DFT results

With HSE06 hybrid DFT, we obtain for a Si vacancy (VSi) in zircon-type HfSiO4 (charge +2, spin 2, about Cs symmetry) (remark: a lower, rearranged state exists; the state is in doubt) a total spin population on the Hf atoms of -0.06 electrons, a total spin population on the O atoms of 4.07 electrons and a total spin population on the Si atoms of -0.01 electrons.
Calculations on Ti on Hf's site next to interstitial O in monoclinic HfO2 (space group P21/c) (charge +1, spin 1/2, about C1 symmetry) with PBEsol on HSE06 geometries yield a total spin population on the Hf atoms of -0.01 electrons, a total spin population on the O atoms of 1.01 electrons and a total spin population on the Ti atoms of -0.01 electrons.